Computed values

When Ni_Mo–H_ad complex in free-standing monolayer 2H-MoS2 is calculated with HSE06 hybrid DFT (remark: such sites, shapes and spins missed their lab check), the nearest-neighbor distance of the Ni atom (to S) in the 0 charge state is 2.20 Å, the q_Bader(Ni), charge state 0 is 0.52 e, the nearest-neighbor distance of the H atom (to S) in the 0 charge state is 1.35 Å, the h_H above the outer atomic plane (q = 0) is 1.15 Å, the q_Bader(H), charge state 0 is 0.01 e and the M_tot (spin only, q = -1) is 0.0 μB.